Simulation summary

B1 SrO by rev-vdW-DF2 → bulk modulus K 91 GPa [measured: bulk modulus 91 GPa]
bismuth gallium chloride (BiGaCl6) in R-3 by HSE06 → bulk modulus K 24 GPa
WCo2Ni2Al5 intermetallic in R3m by PBEsol → density 7.469 g/cm3, mean nearest-neighbor separation 2.451 Å, unit cell dimension a 4.087 Å, unit cell dimension c 25.54 Å, average W-site bond length (8 nearest neighbors) 2.590 Å
InCuAl2O4 in P-6m2, -0.75% uniaxial strain along [11-20] by r²SCAN (remark: without LO-TO splitting) → ω_max(Γ) 815 cm^-1